Simulation summary

Formula & Case & Functional & Shortest molybdenum-iridium distance [Å] & Shortest Mo-Mo contact [Å] & Bader charge of the Mo solute [e] & Expansion normal to the boundary relative to the clean boundary [Å] \\
\hline
Mo solute at the Σ9 (221)[1$\bar{1}$0] STGB in fcc Ir & substitutional (Ir replaced), solute loading 4.51 atoms per nm² & DFT-r2SCAN & 2.65 & 2.72 & 1.10 & 0.01 \\